DFT results

At the optB86b-vdW level, the (101) surface of SrPd4Si4 [I4/m] (8.0 Å film) shows a calculated band gap of 0.00 eV.
At the LDA level, a Cu2Mg5Ca(010) slab [Immm] (12.3 Å film) shows a calculated band gap of 0.00 eV.